crystal & symmetry & functional & result \\
\hline
TaIrTe4 & Cm & r²SCAN+rVV10 & plasma frequency ω$_{p}$ 0.80 eV; rms Fermi velocity ⟨v_F²⟩^(1/2) 3.07 ×10⁵ m/s; bulk resistivity × electron mean free path 246 ×10⁻¹⁶ Ω m²; minimum plasma frequency 0.57 eV; max. plasma freq. 1.06 eV; product of resistivity and electron mean free path along the most favourable axis 160 ×10⁻¹⁶ Ω m² \\
Ca6In3Al & P21/m & DFT (r2SCAN) & plasma frequency ω$_{p}$ 1.31 eV; rms Fermi velocity ⟨v_F²⟩^(1/2) 2.39 ×10⁵ m/s; bulk resistivity × electron mean free path 75.2 ×10⁻¹⁶ Ω m²; minimum plasma frequency 1.19 eV; max. plasma freq. 1.38 eV; product of resistivity and electron mean free path along the most favourable axis 65.9 ×10⁻¹⁶ Ω m² \\
UMo$_{13}$P$_{9}$ & P$\bar{6}$m2 & DFT (r2SCAN) & plasma frequency ω$_{p}$ 2.23 eV; rms Fermi velocity ⟨v_F²⟩^(1/2) 2.56 ×10⁵ m/s; bulk resistivity × electron mean free path 27.6 ×10⁻¹⁶ Ω m²; minimum plasma frequency 1.69 eV; max. plasma freq. 3.03 eV; product of resistivity and electron mean free path along the most favourable axis 14.9 ×10⁻¹⁶ Ω m² \\
Mg$_{5}$Ag$_{6}$Al & Immm & DFT (r2SCAN) & plasma frequency ω$_{p}$ 7.29 eV; rms Fermi velocity ⟨v_F²⟩^(1/2) 12.1 ×10⁵ m/s; bulk resistivity × electron mean free path 11.6 ×10⁻¹⁶ Ω m²; minimum plasma frequency 7.03 eV; max. plasma freq. 7.49 eV; product of resistivity and electron mean free path along the most favourable axis 10.9 ×10⁻¹⁶ Ω m² \\
Y$_{2}$RhCu$_{3}$Ge$_{4}$ & P$\bar{4}$m2 & DFT (r2SCAN) & plasma frequency ω$_{p}$ 4.83 eV; rms Fermi velocity ⟨v_F²⟩^(1/2) 6.00 ×10⁵ m/s; bulk resistivity × electron mean free path 13.6 ×10⁻¹⁶ Ω m²; minimum plasma frequency 4.32 eV; max. plasma freq. 5.06 eV; product of resistivity and electron mean free path along the most favourable axis 12.3 ×10⁻¹⁶ Ω m² \\
Sc$_{2}$Pd$_{6}$B & R$\bar{3}$m & DFT (r2SCAN) & plasma frequency ω$_{p}$ 3.15 eV; rms Fermi velocity ⟨v_F²⟩^(1/2) 4.12 ×10⁵ m/s; bulk resistivity × electron mean free path 21.9 ×10⁻¹⁶ Ω m²; minimum plasma frequency 2.74 eV; max. plasma freq. 3.83 eV; product of resistivity and electron mean free path along the most favourable axis 15.0 ×10⁻¹⁶ Ω m² \\
Y7PdS5 & Cmcm & DFT (r2SCAN) & plasma frequency ω$_{p}$ 2.64 eV; rms Fermi velocity ⟨v_F²⟩^(1/2) 3.67 ×10⁵ m/s; bulk resistivity × electron mean free path 28.1 ×10⁻¹⁶ Ω m²; minimum plasma frequency 1.76 eV; max. plasma freq. 3.39 eV; product of resistivity and electron mean free path along the most favourable axis 17.7 ×10⁻¹⁶ Ω m² \\
Fr$_{2}$TaPo$_{3}$O$_{12}$ & R$\bar{3}$m & DFT (r2SCAN) & plasma frequency ω$_{p}$ 1.61 eV; rms Fermi velocity ⟨v_F²⟩^(1/2) 3.16 ×10⁵ m/s; bulk resistivity × electron mean free path 62.5 ×10⁻¹⁶ Ω m²; minimum plasma frequency 1.55 eV; max. plasma freq. 1.73 eV; product of resistivity and electron mean free path along the most favourable axis 47.4 ×10⁻¹⁶ Ω m² \\
Hf3SnC2 & P63/mmc & DFT (r2SCAN) & plasma frequency ω$_{p}$ 4.67 eV; rms Fermi velocity ⟨v_F²⟩^(1/2) 7.03 ×10⁵ m/s; bulk resistivity × electron mean free path 17.5 ×10⁻¹⁶ Ω m²; minimum plasma frequency 4.08 eV; max. plasma freq. 4.94 eV; product of resistivity and electron mean free path along the most favourable axis 16.5 ×10⁻¹⁶ Ω m² \\
La2Ni3RuSn4 & P-4m2 & DFT (r2SCAN) & plasma frequency ω$_{p}$ 3.45 eV; rms Fermi velocity ⟨v_F²⟩^(1/2) 4.14 ×10⁵ m/s; bulk resistivity × electron mean free path 18.0 ×10⁻¹⁶ Ω m²; minimum plasma frequency 2.21 eV; max. plasma freq. 3.93 eV; product of resistivity and electron mean free path along the most favourable axis 13.9 ×10⁻¹⁶ Ω m² \\
Hf$_{4}$Ta$_{2}$Al$_{3}$C$_{3}$ & C2/c & DFT (r2SCAN) & plasma frequency ω$_{p}$ 3.12 eV; rms Fermi velocity ⟨v_F²⟩^(1/2) 4.57 ×10⁵ m/s; bulk resistivity × electron mean free path 24.8 ×10⁻¹⁶ Ω m²; minimum plasma frequency 2.93 eV; max. plasma freq. 3.24 eV; product of resistivity and electron mean free path along the most favourable axis 24.0 ×10⁻¹⁶ Ω m² \\
Hf3Ru4Sb & R-3m & DFT (r2SCAN) & plasma frequency ω$_{p}$ 2.13 eV; rms Fermi velocity ⟨v_F²⟩^(1/2) 2.50 ×10⁵ m/s; bulk resistivity × electron mean free path 30.4 ×10⁻¹⁶ Ω m²; minimum plasma frequency 2.08 eV; max. plasma freq. 2.23 eV; product of resistivity and electron mean free path along the most favourable axis 25.5 ×10⁻¹⁶ Ω m² \\
Ni$_{5}$SiB & P4/mmm & DFT (r2SCAN) & plasma frequency ω$_{p}$ 3.69 eV; rms Fermi velocity ⟨v_F²⟩^(1/2) 2.74 ×10⁵ m/s; bulk resistivity × electron mean free path 11.4 ×10⁻¹⁶ Ω m²; minimum plasma frequency 3.54 eV; max. plasma freq. 3.98 eV; product of resistivity and electron mean free path along the most favourable axis 10.1 ×10⁻¹⁶ Ω m² \\
Sn$_{5}$As$_{4}$S & I4/mmm & DFT (r2SCAN) & plasma frequency ω$_{p}$ 6.74 eV; rms Fermi velocity ⟨v_F²⟩^(1/2) 10.8 ×10⁵ m/s; bulk resistivity × electron mean free path 12.4 ×10⁻¹⁶ Ω m²; minimum plasma frequency 6.08 eV; max. plasma freq. 7.05 eV; product of resistivity and electron mean free path along the most favourable axis 11.7 ×10⁻¹⁶ Ω m² \\
CaAgGe & Imm2 & DFT (r2SCAN) & plasma frequency ω$_{p}$ 3.13 eV; rms Fermi velocity ⟨v_F²⟩^(1/2) 5.16 ×10⁵ m/s; bulk resistivity × electron mean free path 29.8 ×10⁻¹⁶ Ω m²; minimum plasma frequency 2.95 eV; max. plasma freq. 3.34 eV; product of resistivity and electron mean free path along the most favourable axis 21.3 ×10⁻¹⁶ Ω m² \\
YZrMn$_{4}$Ge$_{4}$ & P4/mmm & DFT (r2SCAN) & plasma frequency ω$_{p}$ 2.03 eV; rms Fermi velocity ⟨v_F²⟩^(1/2) 2.32 ×10⁵ m/s; bulk resistivity × electron mean free path 30.1 ×10⁻¹⁶ Ω m²; minimum plasma frequency 1.80 eV; max. plasma freq. 2.14 eV; product of resistivity and electron mean free path along the most favourable axis 26.5 ×10⁻¹⁶ Ω m² \\
La$_{3}$Cu$_{2}$Zn$_{2}$P$_{4}$ & P$\bar{3}$m1 & DFT (r2SCAN) & plasma frequency ω$_{p}$ 3.01 eV; rms Fermi velocity ⟨v_F²⟩^(1/2) 3.17 ×10⁵ m/s; bulk resistivity × electron mean free path 19.1 ×10⁻¹⁶ Ω m²; minimum plasma frequency 1.93 eV; max. plasma freq. 3.42 eV; product of resistivity and electron mean free path along the most favourable axis 15.5 ×10⁻¹⁶ Ω m² \\
Zr$_{3}$Ni$_{2}$Ge$_{4}$ & C2/m & DFT (r2SCAN) & plasma frequency ω$_{p}$ 2.78 eV; rms Fermi velocity ⟨v_F²⟩^(1/2) 3.16 ×10⁵ m/s; bulk resistivity × electron mean free path 21.6 ×10⁻¹⁶ Ω m²; minimum plasma frequency 2.52 eV; max. plasma freq. 3.15 eV; product of resistivity and electron mean free path along the most favourable axis 17.1 ×10⁻¹⁶ Ω m² \\
Zn$_{2}$Ga$_{6}$Al$_{3}$ & R$\bar{3}$m & DFT (r2SCAN) & plasma frequency ω$_{p}$ 9.15 eV; rms Fermi velocity ⟨v_F²⟩^(1/2) 12.4 ×10⁵ m/s; bulk resistivity × electron mean free path 7.77 ×10⁻¹⁶ Ω m²; minimum plasma frequency 7.35 eV; max. plasma freq. 9.93 eV; product of resistivity and electron mean free path along the most favourable axis 6.75 ×10⁻¹⁶ Ω m² \\
BaPdP$_{2}$ & Cmcm & DFT (r2SCAN) & plasma frequency ω$_{p}$ 3.91 eV; rms Fermi velocity ⟨v_F²⟩^(1/2) 6.26 ×10⁵ m/s; bulk resistivity × electron mean free path 21.8 ×10⁻¹⁶ Ω m²; minimum plasma frequency 2.09 eV; max. plasma freq. 5.04 eV; product of resistivity and electron mean free path along the most favourable axis 14.6 ×10⁻¹⁶ Ω m² \\
Rh$_{5}$AuGa$_{4}$ & P4/mmm & DFT (r2SCAN) & plasma frequency ω$_{p}$ 4.13 eV; rms Fermi velocity ⟨v_F²⟩^(1/2) 5.49 ×10⁵ m/s; bulk resistivity × electron mean free path 18.0 ×10⁻¹⁶ Ω m²; minimum plasma frequency 3.19 eV; max. plasma freq. 4.52 eV; product of resistivity and electron mean free path along the most favourable axis 15.2 ×10⁻¹⁶ Ω m² \\
Rb2Cu2Cl5 & Ima2 & r²SCAN+U+rVV10 & plasma frequency ω$_{p}$ 1.61 eV; rms Fermi velocity ⟨v_F²⟩^(1/2) 3.15 ×10⁵ m/s; bulk resistivity × electron mean free path 88.3 ×10⁻¹⁶ Ω m²; minimum plasma frequency 0.11 eV; max. plasma freq. 1.97 eV; product of resistivity and electron mean free path along the most favourable axis 47.5 ×10⁻¹⁶ Ω m² \\
Sr$_{5}$Pt$_{2}$Au$_{2}$ & Cmce & DFT (r2SCAN) & plasma frequency ω$_{p}$ 2.09 eV; rms Fermi velocity ⟨v_F²⟩^(1/2) 3.34 ×10⁵ m/s; bulk resistivity × electron mean free path 41.6 ×10⁻¹⁶ Ω m²; minimum plasma frequency 2.03 eV; max. plasma freq. 2.20 eV; product of resistivity and electron mean free path along the most favourable axis 39.8 ×10⁻¹⁶ Ω m² \\
ZrFeNiAl & F$\bar{4}$3m & DFT (r2SCAN) & plasma frequency ω$_{p}$ 3.32 eV; rms Fermi velocity ⟨v_F²⟩^(1/2) 3.38 ×10⁵ m/s; bulk resistivity × electron mean free path 16.1 ×10⁻¹⁶ Ω m² \\